First-principles data

heavily doped InGaZnO$_{4}$ (R3m) in which 1.4×10²¹ titanium atoms per cm³ replace 11.1% of the zinc atoms, crystal with separate Ga and Zn layers, neutral dopants in a periodic supercell, undoped r2SCAN lattice parameters, without SOC / TASK on r2SCAN geometries (remark: not checked against measurements) / mean energy of the lowest majority-spin Ti d level in the conduction band (above the valence band edge) 3.83 eV / bottom of the lowest majority-spin Ti d level in the conduction band (above the valence band edge) 3.82 eV / top of the lowest majority-spin Ti d level in the conduction band (above the valence band edge) 3.85 eV / filling of the lowest majority-spin Ti d level in the conduction band 95 % / share on Ti of the lowest majority-spin Ti d level in the conduction band 85 %
β-phase Ga$_{2}$O$_{3}$ (C2/m) at a doping level of 3.2×10²¹ cm⁻³ (Ti substituting for 8.33% of the Ga atoms), neutral impurity under periodic boundary conditions, site surrounded by 6 O, cell held at the undoped r2SCAN lattice, without spin-orbit coupling / LAK on r2SCAN geometries (remark: not checked against measurements) / mean energy of the lowest majority-spin Ti d level in the conduction band (above the valence band edge) 3.49 eV / bottom of the lowest majority-spin Ti d level in the conduction band (above the valence band edge) 3.39 eV / top of the lowest majority-spin Ti d level in the conduction band (above the valence band edge) 3.56 eV / filling of the lowest majority-spin Ti d level in the conduction band 100 % / share on Ti of the lowest majority-spin Ti d level in the conduction band 89 %
β-Ga2O3 (C2/m) with Ti on 2.5% of the Ga sites (9.5×10²⁰ cm⁻³), periodic array of neutral dopants, site beside 6 O, at the undoped r2SCAN lattice, no spin-orbit coupling / TASK on r2SCAN geometries (remark: not checked against measurements) / mean energy of the lowest majority-spin Ti d level in the conduction band (above the valence band edge) 5.07 eV / bottom of the lowest majority-spin Ti d level in the conduction band (above the valence band edge) 4.99 eV / top of the lowest majority-spin Ti d level in the conduction band (above the valence band edge) 5.16 eV / filling of the lowest majority-spin Ti d level in the conduction band 0.0 % / share on Ti of the lowest majority-spin Ti d level in the conduction band 88 %